NbTaK₂O₆ [No. 44] was studied in SOGGA11-X (remark: doubtful: it includes the strain energy of another functional's geometry), where its alloy formation enthalpy from the Amm2 parent compounds KNbO₃ and KTaO₃ equals 3.732 meV atom⁻¹.